Computed values

[HSE06 ΔSCF on r2SCAN+rVV10 geometries] pristine (-111) facet of m-HfO2, surface Hf atom (bonded to 6 O, and to O of the adsorbate; 0.9 Å below the adsorbate-free surface's top heavy atom; one of 3 alike) beside reacted dicobalt hexacarbonyl tert-butylacetylene (rearranged), coverage 0.76 per nm² (remark: its lab check passed, but had no case like this; its calibration, in a metal, may not carry over; other products may be lower; less sure, as electrons probably drifted into a level that the hole pulls down; less sure for a transition metal in a compound): Hf 4f7/2 BE (vs. E_vac of the adsorbate-free surface, one-point calibration to experiment) = 21.69 eV
[HSE06 ΔSCF on r2SCAN+rVV10 geometries] unpassivated germanium (100) in the p(2×2) tilted-dimer structure, C atom (in C8H13Pt; bonded to H, 2 C and Pt; one of 4 alike) of reacted Pt(MeCp)Me3 (split into C8H13Pt (on Ge) and CH3 (on Ge)), coverage 0.78 per nm² (remark: not checked against measurements; other products may be lower): core-level C 1s binding-energy shift (relative to C bonded to H, 2 C and Pt in gaseous Pt(MeCp)Me3, a mean over 4 such atoms) = -0.76 eV
[r²SCAN] bismuth oxyselenide (I4/mmm, #139), cleavage on the (101) plane, anti-ThCr2Si2-type structure, cut between atomic planes 1.10 Å apart, with Bi outermost on both sides: rigid decohesion energy at an opening of 1.4 Å = 1.132 J m⁻², rigid decohesion energy at an opening of 1.9 Å = 1.381 J m⁻², rigid decohesion energy at an opening of 2.6 Å = 1.566 J m⁻², rigid decohesion energy at an opening of 3.6 Å = 1.666 J m⁻², unrelaxed W_sep at large separation = 1.707 J m⁻²
[HSE06+D3(BJ)] tungsten vacancy close to the a-Al2O3/ML-WSe2 interface, 3.2 Å into the monolayer WSe2 from interface 2, at a site bonded to 6 Se (remark: one site in one model; a metastable level; the carrier is trapped on other atoms nearby; this method missed its lab check): unrelaxed -1 → -2 transition level above the valence band of monolayer WSe2 = 1.28 eV, lattice relaxation energy following the vertical -1 → -2 transition = 0.25 eV, unrelaxed -2 → -1 transition level above the valence band of monolayer WSe2 = 0.85 eV, lattice relaxation energy following the vertical -2 → -1 transition = 0.18 eV, configuration coordinate displacement ΔQ for the -1/-2 transition = 2.7 amu^½ Å
[r2SCAN+rVV10] Ba,W-codoped polar orthorhombic HfO2 (Pca2₁) with 6.25% Ba and 6.25% W on the cation sites, stress-free, one quasi-random Hf28Ba2W2O64 cell, lowest unconstrained path found for polarization reversal in 32 formula units (remark: the saddle is unconfirmed): transition-state volume per cation = 34.68 Å3, calculated energy band gap (at the transition state) = 2.81 eV
[ωB97X-D3(BJ)] pre-reaction complex for the gas-phase abstraction reaction YCl3 + CH3 → YCl2 + CH3Cl, doublet: S − ΣS(free reactants) at 298 K, 1 bar = -100.6 J/(mol K), internuclear distance R(Y–C) of the additional bond between the two reactant fragments = 2.68 Å, Mayer bond index of the additional Y–C bond joining the two reactants = 0.34, sum of Hirshfeld atomic charges Σq over the fragment from reactant 1 = -0.24 e, net unpaired spin population on the atoms from the first reactant = 0.15
[r²SCAN] H interstitial in amorphous In-Mg-O (In:Mg = 5:1), charge -1, as a hydroxyl whose O is bonded to In at 2.22 Å, In at 2.30 Å, In at 2.42 Å, with the next O 2.44 Å from H (remark: a learned potential made the glass; this method's wavenumbers just missed their lab check): calculated harmonic O-H stretch frequency = 3753 1/cm, O-H bond length = 0.965 Å, net charge on H by Bader partitioning = 0.55 e
[r²SCAN] amorphous indium-zinc oxide (2:1 In:Zn), Zn atom (bonded to 4 O; 3.79 Å from the defect) at an O vacancy holding one H (charge +1; as H on metal; the missing O was bonded to 2 In and 1 Zn; nearest metals Zn at 1.8 Å, In at 2.1 Å, In at 2.6 Å, In at 3.7 Å and Zn at 3.8 Å) (remark: such values missed their lab check; a learned potential made the glass; includes a lasting rearrangement of the glass): ⁶⁷Zn quadrupolar coupling constant C_Q = 37.5 MHz, quadrupole asymmetry parameter η = 0.78